Simulation summary

formula, case, functional, remark, binding energy Eb of the oxygen 1s level with respect to the vacuum level of the surface without adsorbates (calibrated to one measured line) [eV], EB(O 1s) − EB(substrate O 1s) [eV]
"dehydrated amorphous SiO2 with strained, exposed Si sites and 1.4 free OH/nm²", "O atom (bonded to Ru, and to Si of the surface) of intact adsorbed RuO4, coverage 0.69 per nm²", PBEsol ΔSCF on r2SCAN+rVV10 geometries, "its lab check passed, but had no case like this; one small patch, and a learned potential made the glass; the surface is metastable, as it has a lower form; less sure, as electrons probably drifted into a level that the hole pulls down", 538.54, 0.36
monoclinic HfO2(001) hydroxylated to 7.6 bridged OH groups/nm², "surface O atom (bonded to 2 Hf, and to Sn of the adsorbate; 0.6 Å below the adsorbate-free surface's top heavy atom; one of 2 alike) beside the adsorbed product of the step O-H* + Sn(NMe2)4 → O-Sn(NMe2)3* + HNMe2, coverage 0.95 per nm²", PBEsol ΔSCF on r2SCAN+rVV10 geometries, "its lab check passed, but had no case like this; the product may have lower forms", 535.01, -0.39